With r2SCAN meta-GGA, we obtain for Pd substituting for Cu at the unstable stacking fault for 1/2[1-10] slip on (110) in Cu (copper) (Fm-3m) a Q_Bader(Pd), site nearest the fault plane of -0.38 e, a nearest-neighbor distance of Pd on the site nearest the fault plane of 2.41 Å, a Bader charge on Pd in the bulk-like region far from the fault of -0.42 e, a Pd nearest-neighbour distance far from the fault plane of 2.57 Å and a V_rel (far from the fault) of 4.0 Å3.
With HSE06 hybrid DFT, we obtain for oxygen-site fluorine (FO) in α-quartz germania (P3121) (charge 0, spin 1/2, about C1 symmetry, nucleus: O with 2 Ge at 1.75 Å, 3.33 Å from the atom with the most spin) (remark: this charge is never the stable one) an isotropic hyperfine interaction with the oxygen-17 nucleus of -10.4 MHz, an axial component of the ¹⁷O hyperfine tensor, (A∥ − A_iso)/2 of -0.74 MHz, a ¹⁷O nuclear quadrupole coupling e²Qq/h of -7.66 MHz, an EFG asymmetry parameter η of 0.61, a spin-up minus spin-down electron count in the atom's Voronoi cell of 0.012 electrons and a spin-up minus spin-down s occupation in the atom's PAW sphere of 0.001 electrons.
With DFT-LDA, we obtain for Sc-doped rocksalt AlN with 33.3% of the cation sites substituted (stress-free, Al32Sc16N48 SQS supercell, one configuration) (remark: the same calculation in r2SCAN+rVV10 missed its lab check) a relative energy with respect to the wurtzite phase of -47.2 meV per formula unit.
With r²SCAN-D4//ωB97X-D3(BJ), we obtain for the gas-phase dissociative ionization e⁻ + Ti(tBu)Cl3 → TiCl3⁺ + tBu + 2 e⁻ (remark: not checked against measurements) a 0 K thermochemical limit for the reaction of 10.65 eV.
Calculations on a Si atom (in C4H12NSi; bonded to 2 H and N, and to Co of the surface) of reacted SiH3(NEt2) (split into C4H12NSi (on Co and Si) and H (on Co and Si)) on CoSi2(111) (bare, Si-Co-Si termination) (adsorbate coverage of 0.91 per nm²) with PBEsol ΔSCF on r²SCAN+rVV10 geometries (remark: not checked against measurements; other products may be lower) yield a core-level Si 2p3/2 binding-energy shift (relative to Si bonded to 3 H and N in gaseous SiH3(NEt2), after adding the adsorbate-free surface's work function) of -1.12 eV.
With r2SCAN meta-GGA, we obtain for an In atom (bonded to 6 O; 3.32 Å from the defect) at interstitial H (charge -1; as H on metal; nearest metals Ga at 1.5 Å, In at 2.3 Å, Zn at 2.5 Å, Zn at 2.5 Å and Zn at 3.1 Å) in amorphous multicomponent oxide with In, Ga and Zn cations in a mole ratio of 1:1:4 (remark: such values missed their lab check, which had only other elements; a learned potential made the glass; usually not the lowest form at this charge; includes a lasting rearrangement of the glass) an indium-115 quadrupolar coupling C_Q of 185 MHz and an EFG asymmetry parameter η of 0.80.
Calculations on V_O near the interfaces of a HfO2/SiO2 bilayer on Si(001) (0.1 Å into the amorphous SiO2 from interface 3, the second interface of SiO2 with HfO2, total charge +1, reaction: H in the O vacancy → the vacancy + H on a nearby anion) with r²SCAN + harmonic transition-state theory (remark: one path at one site in one model; only H's modes are counted; no tunnelling; not checked against measurements) yield a k_H/k_D for the forward reaction at 125 °C of 1.9 and a k_H/k_D for the forward reaction at 400 °C of 1.6.
With DD-PBE0, we obtain for interstitial H in amorphous In-Ga-Zn oxide (In:Ga:Zn = 2:1:1) (171-atom sample no. 3, Fermi level at the conduction band minimum, against ½H2) (remark: a learned potential made the glass; the activation energy is too high, to judge by measurements; the highest saddle's energy is only estimated) an E_f + E_m (lowest formation energy, long-range migration barrier), q = +1 of 0.53 eV.
With HSE06 (partly with r²SCAN force constants) + T-matrix and Boltzmann transport, we obtain for aluminum-site lanthanum (LaAl) in AlAs (aluminum arsenide) (1 × 10²⁰ neutral defects per cubic centimeter) (remark: the same calculation in r2SCAN missed its lab check; from a small supercell, whose images affect the defect strongly) an average mass-only phonon-defect scattering rate at 0.5 THz of 0.038 ns⁻¹, an average mass-only phonon-defect scattering rate at 1 THz of 0.86 ns⁻¹, an average mass-only phonon-defect scattering rate at 1.5 THz of 9.4 ns⁻¹, an average mass-only phonon-defect scattering rate at 2 THz of 100 ns⁻¹, an average mass-only phonon-defect scattering rate at 3 THz of 44 ns⁻¹ and an average mass-only phonon-defect scattering rate at 4 THz of 34 ns⁻¹.
With r2SCAN meta-GGA, we obtain for an extra O atom in amorphous Ta2N (in one cell, at the most stable site, with nearby atoms Ta 1.99, Ta 2.14, Ta 2.36 Å away) (remark: a most stable site has a host atom moved to another place, and a lower one may have been missed; a learned potential made the glass) a lowest of the three normal-mode frequencies of oxygen in a rigid host of 238 cm^-1, a frozen-host O vibrational frequency ν_2 (second of three in ascending order) of 415 cm^-1 and a vibrational frequency ν_max of O (highest of 3 modes, fixed host) of 495 cm^-1.
With PBE0-D3(BJ)/SMD//B3LYP-D4 with no outer waters, we obtain for the formation of [SnF3(OH)(H2O)2] and H2O from [SnF2(OH)2(H2O)2] and HF in aqueous solution (remark: not checked against measurements, and ωB97M-V/SMD's mean absolute error on binding constants is 8.1 log units) a log10(K_eq) at T = 25 °C of 5.9.
With r²SCAN+rVV10, we obtain for the reaction O-H* + HfCp(NMe2)3 → O-Hf(C5H5)(NMe2)2* + HNMe2 (HfCp(NMe2)3 = (cyclopentadienyl)tris(dimethylamido)hafnium) at a full inhibitor layer of ethanethiol (bound by EtSH + OH* → C2H5S* + H2O; 3.3 per nm²), less one molecule per cell, on a-HfO2 with a surface OH coverage of 6.7 per nm² (slab cell with a surface area of 1.19 nm²) (remark: not checked against measurements; a lower path may exist; one patch of a glass that a learned potential made) an E_TS relative to the separated reactants of 0.17 eV, an activation barrier from the adsorbed state of 1.39 eV and a transition-state energy difference between the inhibited and uninhibited surfaces (inhibited − uninhibited, each at its best site) of 1.90 eV.
With ωB97M(2)//PBE0-D3(BJ), we obtain for the gas-phase reaction Ru(CH2CHCH2)2(cod) → RuH(CH2CHCH2)(cod) + CH2CCH2 (cod: 1,5-cyclooctadiene) (remark: not checked against measurements) a molar enthalpy of reaction at 298 K of 260.7 kJ/mol.
With r²SCAN molecular dynamics, we obtain for one impact of a neutral 6.8 eV Xe atom on bare Pt(111) surface (approach at 45° from perpendicular, extrapolated incoming path passing two first-layer Pt atoms at 0.44 and 1.89 Å, target temperature 0 K, depth increasing inward from the highest host atom) (remark: one trajectory, not a mean) a projectile kinetic energy E_k at time 1.3 fs of 6.87 eV, a projectile kinetic energy E_k at time 24 fs of 6.91 eV, a projectile kinetic energy E_k at time 44.4 fs of 6.91 eV, a projectile kinetic energy E_k at time 64.8 fs of 6.76 eV, a projectile kinetic energy E_k at time 85.8 fs of 6.01 eV and a projectile kinetic energy E_k at time 108.8 fs of 4.62 eV.
Calculations on the etch step HF(g) → F (on 3 Pd) + H (on 3 Pd) (HF breaking its H-F bond) on bare Pd(111) (1.05 nm² cell) with r²SCAN+rVV10 (remark: r2SCAN+rVV10's magnetism here may be an artefact) yield an atomic charge of the reacting F atom at the transition state from Bader analysis of -0.61 e and an atomic charge of the reacting H atom at the transition state from Bader analysis of 0.15 e.
With binary-encounter-Bethe (BEB) theory on Hartree-Fock orbitals with an ωB97M-V threshold, we obtain for gaseous ZrH2Cl2 (name: dichlorodihydridozirconium) (remark: not checked against measurements; Hartree-Fock's electronic state may differ from DFT's) a σ_ion (total, electron impact, 12 eV) of 0.0909 Å², a σ_ion (total, electron impact, 15 eV) of 1.30 Å², a σ_ion (total, electron impact, 20 eV) of 4.28 Å², a σ_ion (total, electron impact, 30 eV) of 7.84 Å², a σ_ion (total, electron impact, 50 eV) of 10.4 Å² and a σ_ion (total, electron impact, 70 eV) of 10.9 Å².
Calculations on tungsten-site vanadium in tungstenite (tungsten disulfide) (P63/mmc) with r²SCAN+rVV10 yield a vanadium Bader net charge at a total defect charge of -1 of 1.44 e.
With r²SCAN-D4//ωB97X-D3(BJ), we obtain for the gas-phase dissociative ionization e⁻ + SiF2(NEtMe) → SiF(NEtMe)⁺ + F + 2 e⁻ (remark: not checked against measurements) a 0 K thermochemical limit for the reaction of 13.23 eV.
Calculations on Al at the Σ11 (332)[1-10] symmetric tilt grain boundary in bcc Mo (area per solute atom of 0.93 nm²) with RPBE (remark: only its sign in r2SCAN was checked against measurements) yield a Rice-Wang ΔW_sep per solute, most favorable free-surface site on either side of the fracture (< 0 embrittling) of -0.66 eV.
Calculations on the gas-phase dissociation SnF2Br → SnFBr + F with PBE0-D3(BJ)//ωB97X-D3(BJ) (remark: not checked against measurements) yield a bond dissociation energy at 0 K of 2.79 eV.
With r2SCAN meta-GGA, we obtain for a Zn atom (bonded to 3 O; 2.72 Å from the defect) at interstitial H (charge +1; as a hydroxyl; nearest metals Ga at 2.3 Å, Zn at 2.5 Å, Zn at 2.7 Å, In at 2.8 Å and In at 3.5 Å) in amorphous InGaZnO4 (cooled at 270 K/ps) (remark: such values missed their lab check; a learned potential made the glass; includes a lasting rearrangement of the glass) a ⁶⁷Zn quadrupole coupling C_Q (eQV_zz/h) of 48.8 MHz and an EFG asymmetry parameter η of 0.37.
With scalar-relativistic PBE0, we obtain for an isolated pair of neutral Cr and Rh atoms (lowest electronic state found, relative to the separate atoms) (remark: not checked against measurements) a pair interaction energy at an interatomic distance of 0.25 Å of 10987.0 eV, a pair interaction energy at an interatomic distance of 0.3 Å of 7143.2 eV, a pair interaction energy at an interatomic distance of 0.35 Å of 4784.7 eV, a pair interaction energy at an interatomic distance of 0.4 Å of 3338.2 eV, a pair interaction energy at an interatomic distance of 0.45 Å of 2392.5 eV and a pair interaction energy at an interatomic distance of 0.5 Å of 1757.8 eV.
Calculations on the gas-phase dissociation Zr(OEt)3⁺ → Zr(OEt)2 + OEt⁺ (rearranged) with ωB97M-V//ωB97X-D3(BJ) (remark: not checked against measurements; a ground state's spin is unsure; spin-contaminated) yield a dissociation energy D_0 of 5.62 eV.
With scalar-relativistic CCSD(T), we obtain for a neutral N atom interacting with a neutral Ca atom in vacuum (classical trajectories on the repulsive branch of the lowest potential curve found, at the stated c.m. energy) (remark: not checked against measurements; less sure, as one determinant describes the pair poorly; the basis may hold a barely bound electron too tightly) a transport cross-section σ_tr at E = 300 eV of 1.18 Å², a transport cross-section σ_tr at E = 1000 eV of 0.512 Å² and a transport cross-section σ_tr at E = 3000 eV of 0.202 Å².
With DFT-LDA, we obtain for Ge-alloyed polar Pca2₁ Hf0.5Zr0.5O2 with Ge on 6.25% of cation sites (single-domain (001) epitaxial film at +1% in-plane biaxial strain, single Hf15Zr15Ge2O64 SQS, 1 ∥ long axis, 3 ∥ polarization defined relative to the fluorite phase) (remark: not checked against measurements) an elastic stiffness coefficient c11 (Voigt notation) of 308 GPa, an elastic stiffness coefficient c22 (Voigt notation) of 379 GPa, an elastic stiffness coefficient c33 (Voigt notation) of 373 GPa, an elastic stiffness coefficient c23 (Voigt notation) of 132 GPa, an elastic stiffness coefficient c13 (Voigt notation) of 103 GPa and an elastic stiffness coefficient c12 (Voigt notation) of 113 GPa.
Calculations on a Ge atom (bonded to 3 H and Ge; one of 2 alike) of gaseous digermane (Ge2H6) (isolated molecular species) with HSE06 ΔSCF on r²SCAN+rVV10 geometries (remark: a 3p hole stands in for the 3d one) yield an E_B(Ge 3d5/2) (E_vac = 0, calibrated to one experimental line) of 36.38 eV and a Ge 3d5/2 CLS relative to Ge coordinated to 4 H in an isolated GeH4 molecule of -0.47 eV.
Calculations on the transition state in the aqueous cleavage of the V-O bond of VO(OH)2-OVO(OH)2 (a cluster model of V2O5) by acid hydrolysis with H3O⁺ (3 further explicit waters, etchant at 1 mol/L, hydrolysis; at this point: V-O breaks) with B3LYP-D4/C-PCM yield an internuclear distance of the scissile V–O bond to the leaving group of 2.984 Å and an absolute value of the imaginary frequency of 40 cm^-1.
With DFT-LDA, we obtain for (Gd, Ta)-codoped t-Hf0.5Zr0.5O2 (P42/nmc) with dopants on 12.5% and 12.5% of cation sites, respectively (stress-free, Hf12Zr12Gd4Ta4O64 SQS supercell, one configuration) (remark: not checked against measurements) a shortest lattice parameter of the pseudocubic cell of 5.060 Å, a middle pseudocubic lattice parameter of 5.071 Å and a long-axis lattice parameter of the pseudocubic cell of 5.121 Å.
Calculations on Al (aluminum) (Fm-3m) (uniaxial strain ⊥ (111), zero transverse strain) with r2SCAN meta-GGA yield a minimum eigenvalue of the acoustic tensor at 12% tensile strain of 14.6 GPa and a minimum eigenvalue of the acoustic tensor at 15% tensile strain of 10.5 GPa.
Calculations on Zn and Nb co-doped wurtzite GaN (33.3% and 16.7% of cation sites, respectively) (stress-free, Ga24Zn16Nb8N48 SQS supercell, one configuration) with r2SCAN meta-GGA (remark: not checked against measurements) yield a stiffened longitudinal acoustic velocity along c of 6.66 km/s.
Calculations on a C atom (bonded to 1 N at 1.54 Å and 3 Si at 1.90 to 1.94 Å; bonded to the added N; 3.7 Å into the 4H-SiC from the interface at the Si face (0001) of 4H-SiC) at a C vacancy with 3 N in place of 3 Si beside it (charge -3; 3.8 Å into the 4H-SiC from the interface at the Si face (0001) of 4H-SiC) in a stack of SiO2 on the polar faces of 4H-SiC with r²SCAN ΔSCF on HSE06 geometries (remark: atoms' shifts narrowly missed their lab check; one small model of the interface; includes a wider rearrangement of the stack; atoms move off their sites) yield a C 1s CLS vs. the same atom with the defect absent of 0.36 eV.
With r²SCAN-D4//ωB97X-D3(BJ), we obtain for the gas-phase dissociative electron attachment e⁻ + SiBr2I → SiBr2⁻ + I (remark: not checked against measurements) a 0 K thermochemical limit for the reaction of 0.14 eV.